DFT results

We ran r2SCAN meta-GGA on a neutral Fe vacancy in Fe7Al12 (P-1) (site 2i at 0.25 0.52 0.59, Fe-rich) and found that its E_form is 1.15 eV.

We ran r2SCAN meta-GGA on a neutral Nb-site vacancy (VNb) in Nb₄CoSi (P4/mcc) (Nb-rich) and found that its E_form is 3.54 eV.

We ran r2SCAN meta-GGA on a neutral O-site vacancy (VO) in Ba₃W₂O₉ (R3̄c) (site 18e at 0.85 0 0.25, O-rich) and found that its E_form is 4.56 eV.

We ran r2SCAN+rVV10 on a neutral Te-site vacancy (VTe) in CrGeTe₃ (R3̄) (Te-rich) and found that its E_form is 1.85 eV.